Simulation summary

DFT-r2SCAN predicts that CaRhO3 (R-3, #148) has a theoretical band gap of 0.00 eV.

r2SCAN+rVV10 gives MgZn3O4 (Pmc21, #26) a total magnetic moment per atom of 0.00 μB/atom.

DFT-HSE06 gives BaPrAlTiO6 (P4mm, #99) (remark: 4f levels left out) a theoretical minimum direct band gap of 3.40 eV and a bandgap calculated with spin–orbit coupling (SOC) of 3.17 eV.

DFT-r2SCAN predicts that Ti7O13 (C2/m, #12) has a bulk modulus B of 172 GPa.

DFT-r2SCAN gives W7Fe8RuSi8 (F-43m, #216) an E_form of -0.12 eV/atom.

DFT-r2SCAN gives the (210) face of Ni4GeB (Pnma, #62) (without spin polarization) a surface energy γ of 1.82 J/m².

DFT-r2SCAN predicts that CdZn4Te5 (P3m1, #156) has an electronic contribution to the dielectric constant from r2SCAN of 7.62.

r2SCAN+U gives Ta2MoO6 (P-31m) a ρ_calc of 8.58 g/cc and an energy above the convex hull of competing phases of 143 meV/atom.

DFT-r2SCAN predicts that LiYb2YSeS3 (Pnma, #62) has an E_form of -2.24 eV/atom.

DFT-r2SCAN gives CoRh2Zn (Fm-3m, #225) a volume per atom of 13.2 Å^3/atom.

r2SCAN+rVV10 predicts that Cs2AgUBr6 (I4/m, #87) has a ρ_calc of 5.01 g/cc, an energy above the convex hull of competing phases of 87 meV/atom and a cohesive energy (E_coh) of 3.60 eV/atom.

DFT-r2SCAN gives NaCuAl2Si (P4/nmm) a bulk modulus B of 54 GPa.

DFT-r2SCAN predicts that the (11-20) surface of Mg12Zn3AlSe16 (R3m) has a surface energy γ of 0.49 J/m².

DFT-r2SCAN predicts that the (111) surface of Fe3Co8Ni12B6 (Fm-3m) has a ΔE_ads of undissociated H2O at the r²SCAN level of -0.80 eV.

DFT-r2SCAN predicts that the (0001) face of hexagonal Laves phase HfAl2 has a surface energy γ of 1.70 J/m².

DFT-r2SCAN predicts that UTaC2 (R-3m, #166) has an E_form of -0.60 eV/atom.